With hybrid DFT (HSE06), we obtain for CaO<sub>6</sub>Pd<sub>2</sub>Sr in Amm2 a volume per atom of 11.6 Å^3/atom.
With DFT-LDA, we obtain for AlAs<sub>4</sub>Ga<sub>2</sub>In in Amm2 (-2% uniaxial strain along [100]) a volume per atom of 23.3 Å^3/atom.
With DFT (r2SCAN), we obtain for BaSrTe<sub>2</sub> in P4/mmm a volume per atom of 41.1 Å^3/atom.
Calculations on LaSi2NbO8 in I-4m2 with DFT (PBEsol) yield a volume per atom of 11.8 Å^3/atom.